Calculated properties

amorphous Al2O3 surface with an F coverage of 7.2 nm⁻², reaction AlBr2* + F* + SiBr4(g) → AlBr3* + SiFBr3(g) at a top Al atom (originally bonded to 2 O and 2 F), 1.11 nm² cell by HSE06-D3(BJ)//r2SCAN+rVV10 (remark: not checked against measurements; a state may be metastable; one patch of a glass that a learned potential made; the surface is metastable, as it has a lower form) => ligand uptake energy (negative = exothermic) 0.89 eV